Computed values

Ag$_{6}$Zn$_{6}$Sn (space group C2/m), Cu$_{Ag}$ defect (site 3 of 3), 1 of 12 replaced
functional: r²SCAN
remark: doubtful: the cells may differ in a second way, such as a distortion that only some of them made, so their differences needn't come from the stated change
substitution energy E$_{sub}$: 0.14 eV

In$_{3}$Te (001) (space group Pnma), 12.9 Å thick film
functional: BEEF-vdW
electron work function: 4.06 eV

Cr$_{4}$Ga (110) (space group I4/m), 9.0 Å thick film
functional: r²SCAN
electronic density of states near the Fermi level (within about 0.2 eV): 0.610 states/eV per atom

Nb$_{3}$TaVN$_{5}$ (space group Cm)
functional: rSCAN
remark: doubtful: it includes the strain energy of another functional's geometry
formation energy referenced to the Cm phases of Nb$_{3}$V$_{2}$N$_{5}$ and Nb$_{3}$Ta$_{2}$N$_{5}$: 7.933 meV per atom

Ag$_{2}$HgGeTe$_{2}$Se$_{2}$ (space group P1)
functional: GGA-PBEsol
cell volume per atom: 28.3 Å³ per atom

NbRh5, (100) film, about 8 Å thick
functional: HSE
electron work function: 4.78 eV

cinnabar-type cadmium telluride (space group P3$_{1}$21), Mn$_{Cd}$ defect, 1 of 12 replaced
functional: HSE
calculated largest energy gap near the Fermi level: 0.886 eV
calculated E$_{LUMO}$ − E$_{HOMO}$: 0.886 eV
cell spin magnetic moment: 5 μB
maximum local spin moment: 4.643 μB
measured: undoped CdTe (phase not stated): band gap 1.5 eV (bulk crystal)

Fe$_{4}$TiSi$_{3}$ (space group P4/mmm), P$_{Si}$ defect (site 1 of 3), 1 of 12 replaced
functional: PET-OMat-S (machine-learned potential)
substitution energy E$_{sub}$: 0.75 eV

NaCdSbS3 (space group C2/c), neutral S vacancy (4-fold site), 24-atom cell, from the pure elements
functional: GGA-PBEsol
E$_{f}$: 1.80 eV

Zr$_{3}$SiN (100) (space group Cmcm), 5.1 Å thick film
functional: GGA-PBEsol
electronic density of states near the Fermi level (within about 0.2 eV): 0.779 states/eV per atom

A15 Mo3Al (space group Pm-3n), Sc substituting for Al, 1 in 8
functional: GGA-PBEsol
substitution energy E$_{sub}$: 1.71 eV

In$_{4}$Al$_{7}$GeAs$_{10}$Sb$_{2}$ (space group P3m1), middle dopant pair
functional: PET-OMat-S (machine-learned potential)
energy change ΔE on forming the pair from isolated defects: -0.005 eV